Simulation summary

formula & symmetry & case & theory & result \\
\hline
YScAl2N4 & Cm & - & LDA & mean atomic volume 10.5 A^3/atom \\
2H-WSSe & P63mc & - & r2SCAN & electron band mass 0.47 m_e \\
Ba2TiSnO6 & P4/mmm & - & PBE & computed E_g^dir 2.106 eV \\
W5Mo2 & Fmmm & +0.75% biaxial strain in the (100) plane & PBE & first-shell W bond distance (max.) 2.769 angstrom; (100) out-of-plane strain -0.487 % \\